## Re_2 on low-temperature (α) cristobalite SiO₂(101), 4.9 F·nm⁻², unreacted with the surface
HSE06+D3(BJ)//r2SCAN+rVV10 results
remark: the same calculation in r2SCAN+rVV10 missed its lab check; may include a change of the surface itself; rests on an intact structure that is metastable against reacting with the surface
energy of the heaped or upright form less the flat-lying form: -0.11 eV

## cluster of 3 Bi atoms on Si(111) with each top Si atom bonded to one CH₃, unreacted with the surface
rev-vdW-DF2 results
remark: the same calculation in r2SCAN+rVV10 missed its lab check
energy of the heaped or upright form less the flat-lying form: 0.08 eV

## Au_4 on β-Si₃N₄(10-10) (4.5 NH₂ nm⁻² and 4.5 NH nm⁻²), unreacted with the surface
rev-vdW-DF2 results
remark: the same calculation in r2SCAN+rVV10 missed its lab check; may include a change of the surface itself
energy of the heaped or upright form less the flat-lying form: 0.41 eV

## supported Ta_6 cluster on a single layer of MoSe₂, unreacted with the surface
r2SCAN+rVV10 results
remark: this method missed its lab check; rests on an intact structure that is metastable against reacting with the surface; the flat form isn't level
energy of the heaped or upright form less the flat-lying form: -3.88 eV